{"formula": "ScSr2TaO6", "sg": "Pmm2, No. 25", "case": "uniaxial strain ∥ [100]: +0.5%", "xc": "DFT (PBE)", "energy relative to the unstrained cell [meV/atom]": 0.271, "uniaxial stress, positive in tension [GPa]": 1.419}
{"formula": "Li5AgO2S", "sg": "P4/mmm, No. 123", "case": "uniaxial strain ∥ [100]: -0.75%", "xc": "MACE-MPA-0 (machine-learned potential)", "energy relative to the unstrained cell [meV/atom]": 0.199, "uniaxial stress, positive in tension [GPa]": -0.611}
{"formula": "ordered NbAs0.5P0.5", "sg": "Imm2, No. 44", "case": "biaxially strained by +0.5% in the (001) plane", "xc": "PET-MAD-S 1.6 (machine-learned potential)", "energy relative to the unstrained cell [meV/atom]": 0.751, "mean in-plane stress, positive in tension [GPa]": 1.431}
{"formula": "HfMoFe2Sb2", "sg": "R3m", "case": "+1% biaxial strain in the (0001) plane", "xc": "DFT (PBEsol)", "energy relative to the unstrained cell [meV/atom]": 2.775, "mean in-plane stress, positive in tension [GPa]": 2.688}